First-principles data

complex of a three-coordinate vacancy and two tin impurities in polar-phase HfO2 for Δμ(O) = −4 eV
functional: VASP (PBEsol, Makov-Payne)
depth of the first electron: 2.64 eV
optical depth of the first electron: 3.83 eV
binding energy: 0.423 eV